PBEsol run on Fe5Si7 (space group I4mm), -2% biaxial strain in the (001) plane (remark: doubtful) finished: total energy per atom referenced to zero strain = 9.205 meV/atom
MACE-MPA-0 (machine-learned potential) run on hexagonal NiPdBa2Sb2 (space group P-6m2), +2.4% biaxial strain in the (0001) plane finished: total energy per atom referenced to zero strain = 12.68 meV/atom, average in-plane normal stress (+ tensile, − compressive) = 2.749 GPa